First-principles data

1. (101)-oriented Cs₂WO₄ surface (space group Pnma, orthorhombic), outermost layer O, subsurface O, from the bulk band edges: DFT-HSE06 IP 7.77 eV
2. (100)-oriented Ba₂CePtO₆ surface (space group Fm-3m, cubic), outermost layer CePtO₄, subsurface O, from the bulk band edges: DFT-HSE06 IP 5.27 eV
3. (130)-oriented BaYCuS₃ surface (space group Cmcm, orthorhombic), outermost layer Cu, subsurface Ba, from the bulk band edges: DFT-HSE06 IP 4.58 eV
4. (110)-oriented anti-Ruddlesden-Popper Sr₄P₂O surface, outermost layer a half-occupied layer of Sr, subsurface Sr₂P₂O, from the bulk band edges: r²SCAN+rVV10 IP 2.22 eV
5. (010)-oriented LaP₅ surface (space group P2₁/m, monoclinic), outermost layer P, subsurface a half-occupied layer of P, a half-occupied layer of P, P and La₂P₂, from the bulk band edges: DFT-HSE06 IP 4.73 eV
6. (001)-oriented BaAl₂O₄ surface (space group P2₁2₁2₁, orthorhombic), outermost layer Ba₂O₂, subsurface Al₂O₃, from the bulk band edges: DFT-r2SCAN IP 5.06 eV
7. SrYCuSe2S (space group Cmcm), (011) surface, ending in Cu over Se, from the bulk band edges: DFT-HSE06 IP 5.97 eV
8. (110)-oriented ZnBe₃Te₄ surface (space group P-43m, cubic), outermost layer ZnBeTe₂, subsurface Be₂Te₂, from the bulk band edges: DFT-r2SCAN IP 5.36 eV